Calculated properties

Calculations on the (110) surface plane of NiRuSc₂ [#225] (8.9 Å thick film) with HSE06 yield a density of states within about 0.2 eV of the Fermi energy of 0.504 states/eV per atom.

Calculations on the (010) surface of PtNi3Si4 [P21/m] (8.5 Å film) with r2SCAN+rVV10 yield a density of states within about 0.2 eV of the Fermi energy of 0.305 states/eV per atom.

With LDA, we obtain for the (001) surface plane of N₂OZr₆ [#58] (14.6 Å thick film) a density of states within about 0.2 eV of the Fermi energy of 0.677 states/eV per atom.

Calculations on a thin (110)-oriented layer of NO₂Zr₅ (~10 Å thick, indexed on the ordered crystal's axes, outermost O replaced by C) with PBEsol yield a density of states within about 0.2 eV of the Fermi energy of 0.614 states/eV per atom.

Calculations on the (010) surface plane of AuCdCs₂O [#11] (7.3 Å thick film) with HSE06 yield a density of states within about 0.2 eV of the Fermi energy of 0.350 states/eV per atom.

Calculations on the (101) surface plane of La₃Zn₂ [#139] (7.3 Å thick film) with HISS yield a density of states within about 0.2 eV of the Fermi energy of 0.630 states/eV per atom.

With r2SCAN-L, we obtain for La3GeN [P4/mbm] a density of states within about 0.2 eV of the Fermi energy of 0.851 states/eV per atom.

Calculations on a (10-10) film of La2Ir (about 11 Å thick) with LDA (VWN) yield a density of states within about 0.2 eV of the Fermi energy of 0.985 states/eV per atom.

With BEEF-vdW, we obtain for the (112̄0) surface plane of AuLuSi [#187] (8.5 Å thick film) a density of states within about 0.2 eV of the Fermi energy of 0.548 states/eV per atom.

With r²SCAN, we obtain for C₅Ta₂Zr₃ [#12] a density of states within about 0.2 eV of the Fermi energy of 0.230 states/eV per atom.

Calculations on the (11-20) surface of Hf2NiCu3Al2 [P3m1] (4.1 Å film) with r²SCAN yield a density of states within about 0.2 eV of the Fermi energy of 0.688 states/eV per atom.

Calculations on the (11-20) surface of NiCuAl3 [R3m] (5.5 Å film) with HSE06 (remark: doubtful) yield a density of states within about 0.2 eV of the Fermi energy of 0.301 states/eV per atom.

With r2SCAN+rVV10, we obtain for the (101) surface plane of CrTi₂ [#139] (8.7 Å thick film) a density of states within about 0.2 eV of the Fermi energy of 1.480 states/eV per atom.

With HISS, we obtain for AlIn₈ [#139] (remark: doubtful) a density of states within about 0.2 eV of the Fermi energy of 0.363 states/eV per atom.

Calculations on a thin (001)-oriented layer of Al₅Se₈ (≈10 Å thick, Se → S substitution at the outermost Se sites) with r²SCAN yield a density of states within about 0.2 eV of the Fermi energy of 0.247 states/eV per atom.

With r2SCAN+D3(BJ)-ATM, we obtain for Ge₂Ti₂V [#127] a density of states within about 0.2 eV of the Fermi energy of 0.529 states/eV per atom.

With rMS-RPBEl, we obtain for Sr6InAl [I4/mmm] a density of states within about 0.2 eV of the Fermi energy of 0.881 states/eV per atom.

With PBEsol, we obtain for a thin (100)-oriented layer of O₄TaW (film thickness ca. 8 Å, Miller indices {001} in the underlying tetragonal lattice, Mo substitution at the outermost Ta positions) a density of states within about 0.2 eV of the Fermi energy of 0.287 states/eV per atom.

Calculations on the (100) surface plane of In₃Se₂ [#43] (9.1 Å thick film) with PBEsol yield a density of states within about 0.2 eV of the Fermi energy of 0.369 states/eV per atom.

Calculations on the (110) surface plane of ordered PdIn₀.₅Al₀.₅ [#123] (17.3 Å thick film) with LDA yield a density of states within about 0.2 eV of the Fermi energy of 0.346 states/eV per atom.

With vdW-DF-C09, we obtain for the (11-20) surface of PdNiAuIn2 [P3m1] (4.3 Å film) (remark: doubtful) a density of states within about 0.2 eV of the Fermi energy of 0.611 states/eV per atom.

With HSE12s, we obtain for the (101) surface of Fe4CoGa [P4/mmm] (10.8 Å film) a density of states within about 0.2 eV of the Fermi energy of 0.230 states/eV per atom, a spin polarisation in the vicinity of the Fermi level of 21.89 % and a maximum site-projected spin moment of 3.413 μB.

Calculations on the (101̄1) surface plane of PdPt₂Si₄ [#166] (9.9 Å thick film) with HISS yield a density of states within about 0.2 eV of the Fermi energy of 0.340 states/eV per atom.

Calculations on the (111) surface plane of PuRh₃ [#221] (6.8 Å thick film) with LDA yield a density of states within about 0.2 eV of the Fermi energy of 4.035 states/eV per atom.

Calculations on a thin (100)-oriented layer of LaPdSb₂ (slab thickness of about 9 Å) with rev-vdW-DF2 yield a density of states within about 0.2 eV of the Fermi energy of 0.707 states/eV per atom.

Calculations on the (11-20) surface of Sc2ZrN2 [R-3m] (11.2 Å film) with HSEsol yield a density of states within about 0.2 eV of the Fermi energy of 0.390 states/eV per atom.

With TM, we obtain for AgAuLaPd [#160] a density of states within about 0.2 eV of the Fermi energy of 0.426 states/eV per atom and a ⟨vF⟩ of 5.316 10⁵ m/s.

Calculations on the (010) surface plane of Ga₅NiPdSr [#44] (7.1 Å thick film) with HSE12s yield a density of states within about 0.2 eV of the Fermi energy of 0.453 states/eV per atom.

With r²SCAN, we obtain for the (010) surface plane of C₃GeSi₃Sn [#38] (10.3 Å thick film) (remark: doubtful) a density of states within about 0.2 eV of the Fermi energy of 0.252 states/eV per atom.

With PBEsol, we obtain for the (110) surface plane of BaCa₂Mg [#99] (11.6 Å thick film) (remark: doubtful) a density of states within about 0.2 eV of the Fermi energy of 1.338 states/eV per atom.

With TM, we obtain for the (110) surface of InGaAsSb [P4mm] (13.4 Å film) a density of states within about 0.2 eV of the Fermi energy of 0.380 states/eV per atom.

Calculations on Au₂InZn₂ [#127] with PBEsol yield a density of states within about 0.2 eV of the Fermi energy of 0.301 states/eV per atom.